Simulation summary

orthorhombic titanium disilicide (TiSi<sub>2</sub>) (space group Cmcm, no. 63), Ta at the Ti position
functional: PBEsol on r2SCAN geometries
remark: not checked against measurements
solution energy of Ta relative to bulk Ta and bulk Ti: 0.75 eV

Ti3SiC2 (space group P63/mmc), Cd on C's site
functional: optB86b-vdW on r2SCAN geometries
remark: not checked against measurements
defect formation energy of dissolved Cd, carbon chemical potential from diamond, Cd from its bulk: 7.16 eV

orthorhombic titanium monosilicide (TiSi) (space group Pnma, no. 62), interstitial Nb atom
functional: DFT (r2SCAN)
remark: not checked against measurements; it pushes an atom of Ti off its site
E<sub>sol</sub>(Nb) vs. bulk Nb: 5.31 eV

hexagonal tantalum nitride (TaN) (space group P-62m, no. 189), one S atom captured by the N monovacancy, 5 Ta and 2 N around S, counting N vacancy formation relative to pure N, S supplied by H<sub>2</sub>S with loss of H<sub>2</sub>
functional: DFT (r2SCAN)
remark: not checked against measurements
solution energy without ZPE correction: 4.39 eV
solution energy E<sub>sol</sub> including zero-point energy: 4.35 eV

an extra La atom in hydrogenated amorphous silicon carbonitride (SiCN:H) with 21% H, charge 0, mean over cells' lowest sites
functional: r2SCAN+rVV10 on r2SCAN geometries
remark: not checked against measurements; the glass is a bond-switching model; the guest binds to a flaw of the glass in some cells; the glass settled further in some cells
solution energy with bulk lanthanum as the reference state: -3.64 eV
solution energy relative to a free lanthanum atom: -7.85 eV

trigonal diniobium nitride (Nb<sub>2</sub>N) (space group P-31m, no. 162), one Cl atom captured by the Nb monovacancy, relative to the vacancy-free host, Cl adjacent to 5 Nb and 4 N, HCl as Cl source and H<sub>2</sub> as by-product, pure Nb as reservoir for the removed Nb
functional: RPBE on rescaled r2SCAN geometries
remark: not checked against measurements
solution energy without ZPE correction: 4.13 eV
solution energy including r2SCAN zero-point energy: 4.12 eV

cubic zirconium carbide (ZrC) (space group Fm-3m, no. 225), Au at the Zr position, chemical potentials bounded by the elemental phases or spontaneous vacancy formation, competing compounds not considered
functional: PBEsol on r2SCAN geometries
remark: not checked against measurements
heat of solution of bulk gold at the Zr-rich limit: 5.98 eV
heat of solution of bulk gold at the C-rich limit: 5.01 eV

an extra Ir atom in amorphous SiO2 with one OH group to six Si, charge +1, Fermi level at mid-gap, mean over cells' lowest sites
functional: HSE06 on r2SCAN geometries
remark: not checked against measurements; the glass is a bond-switching model; the glass settled further in some cells
solution energy relative to a free iridium atom: -2.00 eV

Ti5Si3 (space group P63/mcm), Nb on Ti's site, the lowest of the inequivalent sites
functional: optB86b-vdW on r2SCAN geometries
remark: not checked against measurements
solution energy of Nb relative to bulk Nb and bulk Ti: 0.26 eV

hexagonal titanium diboride (TiB<sub>2</sub>) (space group P6/mmm, no. 191), Ge at the B position
functional: PBEsol on r2SCAN geometries
remark: not checked against measurements; may not be converged with the cell's size
solution energy of Ge relative to bulk Ge and bulk B: 4.30 eV

tetragonal niobium trialuminide (NbAl<sub>3</sub>) (space group I4/mmm, no. 139), Be at the Al position, lowest-energy inequivalent site, rich limits bounded by the elemental phases or spontaneous vacancy formation, competing compounds not considered
functional: PBEsol on r2SCAN geometries
remark: not checked against measurements
heat of solution of bulk beryllium at the Nb-rich limit: 0.16 eV
heat of solution of bulk beryllium at the Al-rich limit: 0.72 eV

tetragonal N<sub>2</sub>TaTi (space group I4<sub>1</sub>/amd, no. 141), Ga at the N position, alloy with an ordered atomic arrangement
functional: optB86b-vdW on r2SCAN geometries
remark: not checked against measurements
defect formation energy of dissolved Ga, chemical potentials set by bulk Ga and N<sub>2</sub>: 6.96 eV

Ti2AlC (space group P63/mmc), Hf on Al's site
functional: optB86b-vdW on r2SCAN geometries
remark: not checked against measurements
solution energy of Hf relative to bulk Hf and bulk Al: 1.32 eV

an extra Cs atom in amorphous Si2N2O, charge +1, Fermi level at mid-gap, mean over cells' lowest sites
functional: DD-PBE0 on r2SCAN geometries
remark: not checked against measurements; a learned potential made the glass; the guest binds to a flaw of the glass in some cells; the glass settled further in some cells
solution energy relative to a free cesium atom: -1.48 eV

orthorhombic dimolybdenum carbide (Mo<sub>2</sub>C) (space group Pbcn, no. 60), one Cl atom captured by the C monovacancy, relative to the defect-free crystal, Cl adjacent to 6 Mo, HCl as Cl source and H<sub>2</sub> as by-product, pure C as reservoir for the removed C
functional: PBEsol on rescaled r2SCAN geometries
remark: not checked against measurements
solution energy without ZPE correction: 5.15 eV
solution energy including r2SCAN zero-point energy: 5.16 eV

cubic zirconium nitride (ZrN) (space group Fm-3m, no. 225), one P atom captured by the N monovacancy, phosphorus absorbed from gaseous P2 at a site bordered by 6 Zr, counting the cost of creating the vacancy by moving one N to its elemental phase
functional: DFT (r2SCAN)
remark: not checked against measurements
solution energy without ZPE correction: 2.37 eV
solution energy E<sub>sol</sub> including zero-point energy: 2.43 eV

Re (space group P63/mmc), Fe on Re's site
functional: DFT (r2SCAN)
remark: not checked against measurements
E<sub>sol</sub>(Fe) vs. bulk Fe: 0.60 eV

trigonal tantalum hemicarbide (Ta<sub>2</sub>C) (space group P-3m1, no. 164), interstitial Sb atom
functional: PBEsol on r2SCAN geometries
remark: not checked against measurements; it pushes an atom of C off its site
E<sub>sol</sub>(Sb) vs. bulk Sb: 8.00 eV

hexagonal vanadium nitride (VN) (space group P-6m2, no. 187), Ta at the vanadium position, chemical potentials bounded by the elemental phases or spontaneous vacancy formation, competing compounds not considered
functional: PBEsol on r2SCAN geometries
remark: not checked against measurements
heat of solution of bulk tantalum at the V-rich limit: 0.58 eV
heat of solution of bulk tantalum at the N-rich limit: -2.18 eV

interstitially incorporated Re in amorphous Ta<sub>36</sub>Si<sub>14</sub>N<sub>50</sub>, relaxation started from the biggest holes in the network, averaged over sites
functional: DFT (r2SCAN)
remark: not checked against measurements; a learned potential made the glass; the glass settled further at some sites; an estimate, as the glass settled further at some sites
solution energy with bulk rhenium as the reference state: 1.14 eV

hexagonal AlNTi<sub>2</sub> (space group P6<sub>3</sub>/mmc, no. 194), Pd at the Ti position
functional: PBEsol on r2SCAN geometries
remark: not checked against measurements
solution energy of Pd relative to bulk Pd and bulk Ti: 2.18 eV

TiC (space group Fm-3m), Cr on Ti's site, rich limits set by the pure elements or spontaneous vacancies, ignoring other compounds
functional: PBEsol on r2SCAN geometries
remark: not checked against measurements
heat of solution of bulk chromium at the Ti-rich limit: 0.89 eV
heat of solution of bulk chromium at the C-rich limit: 0.22 eV

non-crystalline WO<sub>3</sub>, one H2 molecule, lowest-energy site in one cell, centered 2.89 Å from the nearest atom of the pristine glass, shortest contact H–O 2.65 Å
functional: PBE0-D3(BJ) on r2SCAN+rVV10 geometries
remark: not checked against measurements; a learned potential made the glass; its cells are open ones, with large voids
solution energy (relative to the free gas, negative if bound): -0.14 eV

one excess Fe atom in hydrogenated a-SiCN at 39 at.% H, charge state q = -1, electron chemical potential at midgap, average over the cells' most stable sites
functional: PBEsol on r2SCAN geometries
remark: not checked against measurements; the glass is a bond-switching model; this method may prefer other sites
solution energy with bulk iron as the reference state: 3.16 eV
solution energy relative to a free iron atom: -2.49 eV